DFT results

With r2SCAN+rVV10, we obtain for a free-standing (101) film of 4 cation layers cut from tetragonal (P42/nmc) Hf0.5Zr0.5O2 (indexed on a 3.6 × 3.6 × 5.2 Å cell, Hf and Zr in alternate planes, bare) (remark: not checked against measurements) a surface stress along the cell's 7.16 Å edge (positive if tensile) of 5.74 N/m, a surface stress perpendicular to the cell's 7.16 Å edge (positive if tensile) of 4.93 N/m and a magnitude of the shear surface stress along the cell's 7.16 Å edge of 0.08 N/m.